Computed values

## bixbyite indium oxide, Ru_In, charge +2, spin 3/2, on the In site with 6 O at a mean 2.18 Å, about S6 symmetry, nucleus: Ru with 6 O at 1.96 to 1.97 Å, part of the defect and with the most spin
DD-PBE0 on HSE06 geometries results
remark: not checked against measurements
e²Qq/h for ¹⁰¹Ru: 52.2 MHz

## gas-phase ion-pair formation e⁻ + IrMeF → IrF⁻ + CH3⁺ + e⁻
CCSD(T)//ωB97X-D3(BJ) results
remark: not checked against measurements; a ground state's spin is unsure
thermochemical threshold at 0 K: 10.80 eV

## C (Fd-3m), under a constant hydrostatic pressure of 8 GPa, in tension along [111], other stresses relaxed, stress and strain counted from the hydrostatic state
r²SCAN results
frequency of the softest non-translational phonon mode in a small supercell under 12.5% tensile strain (negative values denote imaginary modes): 14.05 THz

## an interstitial O2 molecule in amorphous In-Ga-Zn oxide (In:Ga:Zn = 2:3:1), charge 0, as a triplet O2 molecule, with O bonded to no metal, and O bonded to no metal
r²SCAN results
remark: a learned potential made the glass
r(O–O): 1.209 Å
highest defect-mode frequency in the harmonic, fixed-host approximation: 1541 cm⁻¹
avg. Bader charge per atom of that O: -0.07 e

## N3≡Ga• dangling bond near the HfO₂/GaN(0001) interface, 0.7 Å into the GaN from interface 1, the Ga face, (0001), of GaN against HfO2, total charge +1, reaction: Ga-H + H on an anion → bare Ga + H2
HISS results
remark: one path at one site in one model; not checked against measurements
forward reaction barrier: 0.94 eV
Ea,rev: 0.50 eV
ΔE_rxn: 0.44 eV

## SiHCH₂CHCH₂* dissociation to SiCH₂CHCH₂* + H* on Si-terminated PtSi(011) (cell axes ordered b < a < c)
r2SCAN+rVV10//rev-vdW-DF2 results
remark: the same calculation in rev-vdW-DF2 missed its lab check
ETS − EIS, with the adsorbed reactant as initial state: 0.69 eV

## an interstitial O2 molecule in amorphous In-Ga-Zn oxide (In:Ga:Zn = 4:2:3), at a site beside a void where it rests at charge 0 as a triplet O2 molecule, with O bonded to no metal, and O bonded to In at 2.59 Å
HSE06 (relaxed in HSE06) results
remark: a learned potential made the glass; not checked against measurements, and a related check on crystals missed; one site in one model; includes a lasting rearrangement of the glass
trap depth Ec − Et (0/−): 0.89 eV
trap depth Ec − Et (−/2−): 0.41 eV

## Lu-substituted wurtzite Al₀.₈₃Sc₀.₁₇N (12.5% cation-site substitution), no applied stress, one quasirandom Al₃₄Sc₈Lu₆N₄₈ supercell, single-domain homogeneous reversal by way of the h-BN-type structure
DFT-LDA results
remark: the same calculation in r2SCAN+rVV10 missed its lab check; real films switch at far lower fields
intrinsic Ec from the steepest slope of the path (forward): 12.6 MV/cm
intrinsic coercive field for backward switching, from the steepest slope of the energy path: 13.5 MV/cm

## silicon (Si) (Fd3̄m, No. 227), ordered alloy with arsenic at a site fraction x = 1/16 on the silicon sublattice, cell formula Si₁₅As, SG F4̄3m, charge 0, shear plane (111), shear direction [112̄], other σij = 0
RPBE results
remark: not checked against measurements; earlier instabilities weren't tested
τ_ideal (true shear stress, first peak): 7.09 GPa
engineering shear strain γ at the ideal shear strength: 35 %
Δτ_ideal/τ_ideal(pure host): -9.1 %

## amorphous In-Ga-Zn oxide (In:Ga:Zn = 3:1:2), In atom (bonded to 6 O at 2.09 to 2.29 Å), defect-free, quenched sample 1
r²SCAN results
remark: such values missed their lab check, which had only other elements; a learned potential made the glass
quadrupole coupling constant C_Q of ¹¹⁵In: -151 MHz
asymmetry parameter of the nuclear quadrupole interaction: 0.44

## amorphous InGaZnO₄ quenched at 3 K/ps, O atom (bonded to 1 In, 1 Ga and 2 Zn at 1.86 to 2.15 Å), pristine structure from quench run 3
r²SCAN results
remark: such values missed their lab check; a learned potential made the glass
¹⁷O quadrupole coupling constant (C_Q): 2.83 MHz
asymmetry parameter of the nuclear quadrupole interaction: 0.89

## molybdenite (molybdenum disulfide) (P6₃/mmc, No. 194), P_S-Hᵢ pair, 2H polytype, at the measured lattice, charge 0, C3v symmetry, local vibrational mode: the highest of 2, mainly a stretch of P-H
r²SCAN results
1D anharmonic fundamental frequency along this mode: 2389 cm⁻¹
anharmonic v = 0 → 2 transition wavenumber: 4683 cm⁻¹
anharmonic fundamental ν01 after H → D isotopic substitution: 1735 cm⁻¹
anharmonicity-corrected H/D isotopic wavenumber ratio: 1.377
relative anharmonic correction to the harmonic frequency: -3.8 %

## intermediate along the protonolysis pathway NbCl₅(g) + N₂H₄(g) → Nb(NH₂NH)Cl₄(g) + HCl(g), 2S + 1 = 1, sole reacting bonds: old H-N, new Nb-N
ωB97M-V//ωB97X-D3(BJ) results
remark: not checked against measurements
enthalpy relative to the separated reactants at 298 K: -26.5 kJ/mol

## gaseous CO2, name: carbon dioxide
ωB97M-V//ωB97X-D3(BJ) results
ΔE for cation relaxation from the neutral equilibrium structure: -0.01 eV

## gas-phase reaction Rh(MeCp)(C2H4)2 → Rh(C2H4)2 + MeCp
r2SCAN-D4//PBE0-D3(BJ) results
remark: not checked against measurements
bond dissociation enthalpy (BDE) at 298 K: 328.8 kJ/mol

## neutral Cu atom interacting with a neutral Tc atom in vacuum, lowest-energy state found, zero impact parameter, as a function of c.m. collision energy
scalar-relativistic r2SCAN results
remark: not checked against measurements; r2SCAN's free Tc atom has a configuration that isn't the lowest in CCSD(T)
closest-approach distance at 1 eV: 1.794 Å
closest-approach distance at 3 eV: 1.695 Å
closest-approach distance at 10 eV: 1.514 Å
closest-approach distance at 30 eV: 1.291 Å
closest-approach distance at 100 eV: 1.036 Å
closest-approach distance at 300 eV: 0.814 Å

## aluminum nitride (AlN), Hᵢ, total spin moment of 0 μB in the +1 charge state and 1 μB in the 0 charge state, with a metastable structure in the +1 charge state
r²SCAN results
remark: one charge is never the lowest (negative U); the carrier changes its orbital on the way; one vibration describes it poorly; such barriers missed their lab check, and real ones can be far lower
height of the crossing point above the initial-state minimum in the configuration coordinate diagram, hole capture at q = 0: 0.00 eV

## gas-phase dissociation Sn(OMe)3⁺ → Sn(OMe)2 + OCH3⁺ (rearranged)
ωB97M-V//ωB97X-D3(BJ) results
remark: not checked against measurements
energy of dissociation at 0 K: 0.69 eV

## atomic F adsorbed on α-cristobalite SiO2(101) with 4.9 single silanols per nm², coverage 0.61 per nm², reacted: HF (with H from the surface, unbound)
r2SCAN+rVV10 results
remark: this method missed its lab check; other products may be lower
adsorption energy of the reacted state relative to the gas-phase molecule (negative if exothermic): -1.18 eV

## amorphous indium gallium zinc oxide with an atomic ratio of In:Ga:Zn = 3:1:1, O atom (neighbours Ga at 1.82 Å (which has 5 O), In at 2.04 Å (5 O), In at 2.12 Å (6 O); 2.85 Å from the defect) at interstitial H (charge -1; as H on metal; nearest metals In at 2.0 Å, In at 2.0 Å, In at 2.8 Å, In at 2.9 Å and In at 3.0 Å)
LAK ΔSCF on r2SCAN geometries results
remark: not checked against measurements; a learned potential made the glass; usually not the lowest form at this charge; includes a lasting rearrangement of the glass; without the cell's charged background, about 0.2 eV higher per unit of positive charge
XPS chemical shift ΔEb of the O 1s level relative to its mean in the defect-free film: -0.16 eV

## O-vacancy defect near the interface of an amorphous Al₂O₃ film on amorphous InGa₃Zn₂O₈, 5.1 Å into the amorphous Al2O3 from interface 2, total charge +2, reaction: H in the O vacancy + H on a nearby anion → the vacancy + H2
HISS results
remark: one path at one site in one model; the H2 is bound to the site; the reactants have a lower arrangement; not checked against measurements
forward reaction barrier: 0.82 eV
ΔE_rxn: 0.71 eV

## NH₃* + O* -> NH₂* + OH* on Mo (321)
rev-vdW-DF2 results
remark: not checked against measurements
reaction energy for separately adsorbed reactants and products: -0.52 eV

## the gas-phase reaction TaCl3 → TaCl2 + Cl
a collision-limit estimate on ωB97M(2)//PBE0-D3(BJ) results
remark: not checked against measurements; a ground state's spin is unsure
log10 of an upper bound on the high-pressure rate constant in s⁻¹ at 200 °C: -34.5
log10 of an upper bound on the high-pressure rate constant in s⁻¹ at 300 °C: -25.6
log10 of an upper bound on the high-pressure rate constant in s⁻¹ at 400 °C: -19.3

## arsenic replacing one molybdenum atom 0.1 Å below the tetragonal MoSi₂(110) surface terminated by molybdenum and silicon, As displaced from the lattice site after relaxation
RPBE on rescaled rev-vdW-DF2 geometries results
remark: the same calculation in rev-vdW-DF2 missed its lab check on pure metals; metastable, as the impurity lies lower away from the site
formation energy of substitutional As at the Mo site relative to AsH₃(g) − 3/2 H₂(g) and Mo(s): 0.73 eV
segregation energy ΔE_seg referenced to a like site 4.6 Å beneath the surface (negative values favour this site): -3.98 eV